Computed values

With r²SCAN, we obtain for HfSSe [R3m] a calculated electronic band gap of 0.40 eV.